| Compound | Space group | Functional | Remark | E_f [eV per atom] |
|---|---|---|---|---|
| H5 K2 Sc1 | No. 123 | LDA | - | -0.3 |
| Cd4S3Se | P3m1 | WC | doubtful: it includes the strain energy of another functional's geometry | -0.6 |
| Li1 Rh1 Ta1 Tl1 | No. 216 | vdW-DF-C09 | - | -0.1 |
| Cu1 W3 | No. 71 | r²SCAN | - | 0.4 |
| Co1 Ta7 | No. 229 | RPA@r2SCAN | - | 0.0 |
| Cl4 Sb4 Se3 Te1 | No. 156 | LDA+SOC | doubtful: it includes the strain energy of another functional's geometry | -0.5 |
| Se4 Ta5 | No. 87 | r²SCAN | - | -0.5 |
| Al3 In1 Se2 Te4 | No. 44 | HSE06 | doubtful: it includes the strain energy of another functional's geometry | -0.2 |
| Hg5 Se4 Sn1 Te2 | No. 25 | HSE06 | doubtful: it includes the strain energy of another functional's geometry | 0.0 |
| Ag2 F4 Li1 | No. 227 | LDA | - | -1.7 |
| Ga3 In1 S4 | No. 160 | rev-vdW-DF2 | - | -0.7 |
| Au3 Ca2 Ga1 | No. 166 | r2SCAN+rVV10 | - | -0.7 |